Calculated properties

Q: What does r2SCAN on HSE06 geometries give for interstitial C next to interstitial N in diamond cubic Si (Fd-3m) (charge 0, spin 1/2, about Cs symmetry, nucleus: Si with 4 Si at 2.32 to 2.36 Å, 3.42 Å from the atom with the most spin, mean of 2 alike) (remark: the isotropic part lacks core polarization)?
A: The isotropic hyperfine constant a(²⁹Si) is -34.2 MHz and the axial spin-dipolar term b of the ²⁹Si A-tensor (A∥ = a_iso + 2b) is -4.89 MHz.